Compound & Symmetry & System & Theory & Remark & Result \\
\hline
α-cristobalite SiO$_2$(101) surface with a single-silanol density of 4.9 nm⁻² & - & reaction O-SiMe3* + Hf(NEtMe)4 → O-Hf(NEtMe)3* + SiMe3(NEtMe) (inhibitor's displacement; following O-H* + SiMe3(NMe2) → O-SiMe3* + HNMe2; the grafted Si is bonded to one O of the surface), cell cross-section 1.63 nm² parallel to the surface & RPBE//r2SCAN+rVV10 & not checked against measurements; a higher saddle may lie on the way & activation energy with respect to the adsorbed reactant 3.63 eV; ΔE$_{TS}$ with reactants at infinite separation as reference 4.39 eV \\
Ba-substituted polar orthorhombic HfO$_2$ with Ba on 3.12% of cation sites and 1.56% of the O sites vacant to compensate it & - & (001) layer under equibiaxial strain of -1%, one Hf$_{31}$BaO$_{63}$ special quasi-random cell, domain-wall-free switching through Pbcm with oxygen displaced across the cation layers & r2SCAN+rVV10 & this method missed its lab check; real films switch at far lower fields & E$_c$,int from the path's maximum slope, forward direction 21.3 MV/cm; intrinsic E$_c$ from the steepest slope of the path (backward) 19.5 MV/cm \\
HF-mediated Ge–O cleavage of GeF$_3$-OSiH$_3$ in water (cluster model for the oxide of SiGe) & - & 3 added explicit waters, c(etchant) = 1 mol/L, along the associative path & LC-ωPBE-D3(BJ)/SMD//B3LYP-D4 & this method missed its lab check; the change with temperature is unreliable & per-bond log10 TST rate (rate in s⁻¹) for 1 M etchant at T = 80 °C 6.0 \\
gaseous BCl2(NHtBu) & - & name: (tert-butylamino)dichloroborane & ωB97M-V//ωB97X-D3(BJ) & - & ionization energy without geometry relaxation 9.81 eV \\
Nb(110) with 0.8 Cl/nm² on the terrace & - & etch step *NbCl2 + *Cl → NbCl3(g) (the Nb is an adatom, and takes Cl from the terrace), simulation cell with a 1.23 nm² cross-section parallel to the surface & r2SCAN+rVV10 & the saddle may be that of another motion & zero-point vibrational energy correction to the activation barrier -0.01 eV \\
bare Mo(110) slab & - & reaction NMe3 → C3H8N* + H* (by C-H scission; NMe3 = trimethylamine), cell footprint 1.12 nm² & r2SCAN+rVV10 & - & C–H separation at the saddle point for the bond that breaks 1.49 Å; lower bound on the imaginary frequency of the transition state 1175 1/cm; ZPE contribution to the energy of the transition state measured from the separated reactants -0.14 eV \\
gas-phase reaction GeHI3 → GeI3 + H & - & - & a collision-limit estimate on ωB97M(2)//PBE0-D3(BJ) & not checked against measurements & upper limit of log10 k∞ (k∞ in s⁻¹) at 200 °C -16.1; upper limit of log10 k∞ (k∞ in s⁻¹) at 300 °C -10.4; upper limit of log10 k∞ (k∞ in s⁻¹) at 400 °C -6.3 \\
copper & No. 225 & pair of substitutional F and S atoms on the Cu sublattice, cell with 108 lattice sites, actual separation 3.02 Å, nominal site separation 3.57 Å, 4 mutual host neighbours & PBEsol on rescaled r2SCAN geometries & the same calculation in r2SCAN missed its lab check on indium's pairs in Cu and Ag & pair binding energy (positive when binding is favorable) 0.244 eV \\
bare AlN(10-10) & - & surface Al atom (bonded to 3 N, and to Cl of the adsorbate; level with the adsorbate-free surface's top heavy atom) beside intact adsorbed MoO2Cl2, coverage 1.08 per nm² & HSE06 ΔSCF on r2SCAN+rVV10 geometries & its lab check passed, but had no case like this; partly dissociated, with a bond stretched by over 18%; at best metastable, as a reacted form is lower & aluminum 2p3/2 core-electron binding energy shift (ΔCEBE) from the same level in the substrate 1.33 eV \\
bare W(110) slab & - & reaction HfI4 → HfI3* + I* at a full inhibitor layer of ethanol (bound by EtOH → C2H5O* + ½ H2; 6.7 per nm²), less one molecule per cell,, cell footprint 1.48 nm² & optB88-vdW//r2SCAN+rVV10 & not checked against measurements; the inhibitors move aside, over an unknown barrier; the reference layer relaxed to a lower form & ΔE$_r$ for forming the adsorbed products from the non-interacting reactants 0.07 eV \\
V_O defect in the interface region of a-Al$_2$O$_3$ on a-InGaZn$_4$O$_7$ & - & 6.7 Å into the amorphous InGaZn4O7 from interface 2, total charge 0, reaction: the O vacancy + H2 → 2 H on its cations & r2SCAN + transition-state theory with a kT/h prefactor & one path at one site in one model; not checked against measurements & decadic logarithm of the forward rate constant in 1/s, corrected for zero-point energy, at 125 °C 5.1; decadic logarithm of the forward rate constant in 1/s, corrected for zero-point energy, at 400 °C 8.5 \\
wurtzite AlN with a La cation site fraction of 8.33% and every dopant column along c fully occupied & - & Al$_{44}$La$_4$N$_{48}$ supercell, cell shape and volume relaxed to zero stress & r2SCAN+rVV10 & - & Bader charge of Al (average) 2.49 e; Bader charge of La (average) 1.84 e; Bader charge of N (average) -2.44 e \\
gas-phase dissociation Au(PMe3) → Au + PMe3 & - & - & r2SCAN-D4//ωB97X-D3(BJ) & not checked against measurements & BDE at 0 K 1.74 eV \\
gas-phase reaction MgCp2(NH3) → MgCp2 + NH3 & - & - & r2SCAN-D4//PBE0-D3(BJ) & not checked against measurements & bond-breaking enthalpy at 298 K 35.3 kJ mol⁻¹ \\
substitutional N at the O site in amorphous InGaZnO$_4$ quenched at 270 K/ps & - & originally four-coordinate O site, 1.88 Å to Ga, 2.08 Å to In, 2.28 Å to Zn, 2.36 Å to In, Fermi level at the bottom of the conduction band, ½N$_2$ and ½O$_2$ as references & r2SCAN & a learned potential made the glass; not checked against measurements, and a related check on crystals missed; one site in one model & energy required to form the defect in charge state -1 3.80 eV \\
F on O's site in amorphous In-Ga-Zn oxide (In:Ga:Zn = 3:2:1) & - & mean over sites, Fermi level at the conduction band minimum, against ½F2 and ½O2 & HSE06 (relaxed in HSE06) & a learned potential made the glass; not checked against measurements; some of its traps are shallow in r2SCAN, and may ionise in a larger cell & energy required to form the defect in charge state -1 0.56 eV \\
the second transition state in the aqueous oxidation of the In-P bond of In(OH)2(H2O)-PH2 (a cluster model of InP) by HO2⁻ & - & 3 further explicit waters, etchant at 1 mol/L, multistep oxidation; at this point: In-O forms & B3LYP-D4/C-PCM & - & In–P(leaving group) distance 2.561 Å; abs(ν$_{imag}$) 67 1/cm; d(In–O) of the forming bond 3.040 Å; angle between the incoming and leaving groups at the reaction center 73 degrees \\
gaseous ZrCp2Me⁺ & - & singlet, cation of: bis(cyclopentadienyl)(methyl)zirconium & ωB97X-D3(BJ) & - & shortest center-to-ligand Zr-C distance 2.189 Å; longest centre–ligand distance r$_{max}$(Zr–C) 2.471 Å; ∠(C–Zr–Cp_cent) 108 degrees; ∠(Cp_cent–Zr–Cp_cent) 138 degrees \\
thermal atomic layer deposition of Rh on Rh(111) from RhH(PF$_3$)$_4$ and O$_2$, with RhH(PF$_3$)$_4$ dosed first & - & doses: 10 Pa for 2 s then 100 Pa for 10 s, with 5 s purges & a mean-field microkinetic model on r2SCAN+rVV10//rev-vdW-DF2 (worse than guessing on published processes) & this model missed its lab check; the slab's lower magnetic state isn't used; unlimited, CVD-like growth from an endless supply of gas, with solid Rh2O3 favoured; the precursor alone deposits more if its residues can form a compound & net per-cycle Rh growth at 400 °C 0.63 atoms/nm² \\
ZrSi2 & Cmcm & interstitial H, most stable site, H taken from H2 gas & r2SCAN+rVV10 on rescaled r2SCAN geometries & not checked against measurements & energy of solution ΔE$_{sol}$ (ZPE not included) 0.95 eV; heat of solution with the ZPE correction calculated in r2SCAN 1.01 eV \\
isolated system of one neutral silicon atom and one neutral scandium atom & - & μ < 0 if Sc is δ−, lowest-energy electronic solution found & scalar-relativistic r2SCAN & - & dipole moment at a separation of 0.15 Å -0.83 D; dipole moment at a separation of 0.2 Å -0.12 D; dipole moment at a separation of 0.25 Å 0.34 D; dipole moment at a separation of 0.3 Å -0.12 D; dipole moment at a separation of 0.35 Å 3.70 D; dipole moment at a separation of 0.4 Å 3.84 D \\
amorphous Al$_2$O$_3$ with 7.2×10¹⁴ OH/cm² & - & reaction [C4H9O3P]H* + Ru(EtCp)2 → [C4H9O3P]Ru(EtCp)* + EtCpH (Ru(EtCp)2 = bis(ethylcyclopentadienyl)ruthenium) at a full inhibitor layer of butylphosphonic acid (bound by BuPO3H2 + OH* → PC4H10O3* + H2O; 5.4 per nm²), less one molecule per cell,, A = 1.11 nm², P = 10 Pa & transition-state theory on optB88-vdW//r2SCAN+rVV10 & not checked against measurements; one patch of a glass that a learned potential made; the reference layer relaxed to a lower form; the slab has a lower form; with estimated vibrations & log10(r$_{net}$ / s⁻¹) per site at 150 °C, competing reactions neglected -15.8; log10(r$_{net}$ / s⁻¹) per site at 250 °C, competing reactions neglected -13.2; log10(r$_{net}$ / s⁻¹) per site at 350 °C, competing reactions neglected -11.5 \\
SiGe:P (F-43m, N_P = 2.2×10²⁰ cm⁻³, 0.926% of Ge sites) & - & long-range-ordered alloy, regularly spaced neutral dopants, constrained to the pristine r2SCAN cell & r2SCAN & not checked against measurements & mean linear eigenstrain of the cell -0.057 %; dopant lattice expansion coefficient β = (Δa/a)/N -2.64 Å3; computed band gap change due to dopant-induced lattice strain alone -0.003 eV \\
the reaction MoOI3* → MoOI2* + I* on Si-terminated hexagonal MoSi2(10-11) & - & - & rev-vdW-DF2 & - & length of the breaking Mo-I bond in the transition state 3.29 Å; magnitude of the TS imaginary frequency with the slab atoms held fixed 33 1/cm; net QTAIM charge on the adsorbate in the transition state -1.57 e; E$_{ZPE}$(TS) − E$_{ZPE}$(IS) -0.01 eV \\
amorphous SiO$_2$ on an amorphous InGaZnO$_4$ substrate & - & O atom (bonded to 1 Si at 1.58 Å and 1 In at 1.98 Å with an angle of 141°; 2.1 Å into the amorphous SiO2 from the interface) in a stack & r2SCAN ΔSCF on HSE06 geometries & atoms' shifts narrowly missed their lab check; one small model of the interface; includes this model's interface dipole & core-level shift (CLS) of O 1s from its mean binding energy at interior sites of the amorphous InGaZnO$_4$ -0.23 eV \\
PH* → H* + P* on Co/Si-terminated CoSi(100) & - & - & optB88-vdW//rev-vdW-DF2 & the same calculation in rev-vdW-DF2 missed its lab check & reaction barrier measured from the adsorbed reactant 0.01 eV \\
zinc-blende GeSi & No. 216 & Au substituting for Si, ordered structure, -1 charge state, defect concentration 1×10²⁰ cm⁻³, electron-phonon scattering neglected & r2SCAN + T-matrix and Boltzmann transport & this method missed its lab check on dopants that give free carriers; rough, as its electronic state depends on the k-points; the real, disordered material conducts heat much less well; sensitive to a small gap between the defect's levels & lattice thermal conductivity (T = 300 K, boundary mean free path Λ$_b$ = 20 nm) 6.60 W/m·K; lattice thermal conductivity (T = 300 K, boundary mean free path Λ$_b$ = 100 nm) 11.5 W/m·K; lattice thermal conductivity (T = 300 K, boundary mean free path Λ$_b$ = 1000 nm) 16.1 W/m·K \\
Li$_2$IrIn & No. 216 & - & LAK & not checked against measurements & Sharvin conductance per unit area through the (001) plane 0.663 ×10¹⁵ S/m²; Sharvin conductance per unit area through the (110) plane 0.641 ×10¹⁵ S/m²; Sharvin conductance per unit area through the (111) plane 0.636 ×10¹⁵ S/m²; mean ballistic G/A, averaged over all planes 0.650 ×10¹⁵ S/m² \\
thermal ALD of WSi2 on Si-terminated tetragonal WSi2(112) from WO2Cl2, then SiH2Cl2 & - & doses: 10 Pa for 2 s then 100 Pa for 10 s, with 5 s purges & a mean-field microkinetic model on RPBE//rev-vdW-DF2 (worse than guessing on published processes) & this model missed its lab check; some by-products' volatility is assumed; saturation is unsure, as dense layers rebuild the surface; no growth of WSi2, with solid SiO2 favoured; that may be false, as this functional puts deposition too far uphill; not yet steady & net per-cycle Si growth at 100 °C 0.00 atoms/nm²; net per-cycle W growth at 100 °C 0.0071 atoms/nm²; net per-cycle Si growth at 400 °C -0.062 atoms/nm²; net per-cycle W growth at 400 °C 0.021 atoms/nm² \\
mono-H-terminated Si(100)-(2×1) (one H bonded to each dimer atom) & - & etch step (*Si)2(*SiH)SiF + HCl(g) → (*Si)(*SiH)SiClF + *SiH (HCl breaking the Si-Si back bond), simulation cell with a 1.18 nm² cross-section parallel to the surface & transition-state theory on rev-vdW-DF2//r2SCAN+rVV10 & r2SCAN+rVV10 missed its lab check on barriers & base-10 logarithm of the forward rate per unoccupied site in s⁻¹, from the gas at 1 Torr, 25 °C -13.4; base-10 logarithm of the forward rate per unoccupied site in s⁻¹, from the gas at 1 Torr, 250 °C -6.3; base-10 logarithm of the forward rate per unoccupied site in s⁻¹, from the gas at 1 Torr, 600 °C -2.4; log10 of the rate coefficient in s⁻¹ for crossing the activation barrier from the adsorbed state, 25 °C -7.6; log10 of the rate coefficient in s⁻¹ for crossing the activation barrier from the adsorbed state, 250 °C 0.9 \\
O vacancy in a sandwich of monoclinic HfO$_2$(001) between Ti$_3$AlC(001) electrodes & - & in monoclinic HfO$_2$, 6.9 Å from the outermost electrode layer at interface 1, site with 4 Hf nearest neighbours, areal density 7.5×10¹³ cm⁻² & HSE06 & one site in one model; includes a false magnetism of the electrode & equilibrium defect charge state at the electrode's Fermi level 0.00 e; number of electrons transferred from the defect to the electrode (Bader) 0.02; closest Hf-Hf approach across the vacancy 3.39 Å \\
YAl3N4 & Cm & Sb on Y's site, an ordered alloy, in the growth that favours it most, with chemical potentials relative to the elements of 0 eV for Sb and -2.89 eV for Y & r2SCAN with HSE06 band edges & the host itself is unstable; the chemical potentials are unsure; not checked against measurements & formation energy (charge +2, Fermi level at VBM) -3.17 eV; formation energy (charge +1, Fermi level at VBM) -0.63 eV; formation energy (charge 0, Fermi level at VBM) 2.16 eV; midgap formation energy 0.54 eV \\